[HSE06 on r2SCAN geometries] amorphous InGaZnO4, In atom (neighbours O at 2.07, 2.10, 2.11, 2.19 and 2.61 Å; H at 2.21 Å; nearest metal Ga at 3.21 Å; 2.21 Å from the defect) at interstitial H (charge 0; as H on metal; nearest metals Zn at 1.7 Å, In at 2.2 Å, Ga at 2.7 Å, Ga at 3.1 Å and Ga at 3.2 Å) (remark: a learned potential made the glass; the structure isn't a minimum in HSE06; this method's Ga and In couplings were 30 to 70% too small in two measured radicals; the isotropic part lacks core polarization; this form is never the stable one in HSE06): isotropic ¹¹⁵In hyperfine coupling = -180 MHz, principal ¹¹⁵In hyperfine value (smallest in size) = -154 MHz, principal ¹¹⁵In hyperfine value (middle in size) = -191 MHz, principal ¹¹⁵In hyperfine value (largest in size) = -195 MHz